Computed values

Q: What does PET-OMat-S (machine-learned potential) give for Fe2CoNiB2 (Fmm2)?
A: The Voigt–Reuss–Hill shear modulus is 114.4 GPa, the aggregate Young's modulus Y (VRH) is 294.0 GPa, the Poisson's ratio (Hill) is 0.285, the longitudinal sound velocity vl (polycrystalline) is 6.963 km s⁻¹, the shear sound speed (polycrystalline) is 3.816 km s⁻¹ and the Debye temperature (elastic) is 612.5 K.